Ir8Y3Zn (R3m, #160), 193Ir Mössbauer spectrum; r²SCAN; average Mössbauer isomer shift (IS) referenced to iridium metal: 1.00 mm/s
Fe6Ir3Rh (P21/m, #11), 193Ir Mössbauer spectrum; r²SCAN; average Mössbauer isomer shift (IS) referenced to iridium metal: 0.07 mm/s